* Al on Hf's site in a stack of monoclinic HfO2(010) between TiN(001) electrodes with 7.5 more O per nm², 5.8 Å from the electrode's outer plane at interface 1, in the monoclinic HfO2, at a site bonded to 7 O, 9.4×10¹³ per cm²: HSE06 hybrid DFT (remark: one site in one model) charge state at the electrode's Fermi level -1 e, number of Bader electrons that the electrode gains from the defect -0.37, length of the Al atom's shortest bond, to O 1.830 Å, Bader charge of the Al atom 2.59 e